1. P1 S4 Sc1, titanium at the scandium position (Ti_Sc) in a sheet, 1 of 6 replaced: PBEsol total spin moment ms of the cell 1 μ_B, max. atomic spin moment ms 0.645 μ_B
2. tetragonal Br4 K2 Pt1 in P4/mmm: B3LYP calculated bandgap 3.12 eV
3. Hf2PtGe2 in C2/m, (010) surface, 8.1 Å film: r2SCAN+SOC vacuum work function 4.54 eV
4. ZrCo3B2 in R-3m, W substituting for Zr (site 1 of 2), 1 in 6: optB88-vdW (remark: doubtful: it includes the strain energy of another functional's geometry) substitution energy 1.29 eV
5. (110) tetragonal Ni1 Ti2 W1 surface in P4/mmm, t_film = 4.4 Å: r2SCAN average distance from each atom to its closest neighbor 2.451 Å, separation of the film's two opposite outermost atomic planes 2.149 Å, smallest interatomic separation 2.414 Å
6. tetragonal Ir5 Rh3 in P4/mmm: r2SCAN density of states within about 0.4 eV of the Fermi energy 1.059 states/eV per atom
7. (110) tetragonal Ge1 N2 Sr1 surface in I-42d, t_film = 8.0 Å: r2SCAN ionisation energy 4.18 eV
8. (100) orthorhombic Ag5 Sn1 surface in Cmmm, t_film = 4.2 Å: PET-OMat-S (machine-learned potential) E_surf 0.73 J/m2